Calculated properties

Q: What does HSE06 give for Ca4Te3S (P-43m, #215)?
A: The calculated energy band gap is 3.2 eV.

Task: estimate the HSE06 result for Gd8Nb7O32P (C2, #5).
Answer: calculated energy band gap 5.4 eV

Q: What does an optimally tuned hybrid with spin-orbit coupling give for GaZn2AgS4 (I-42m, #121)?
A: The calculated energy band gap is 3.2 eV.

Q: What does r²SCAN+rVV10 give for Ga2CuSc3 (P-3m1, #164)?
A: The calculated energy band gap is 0.0 eV.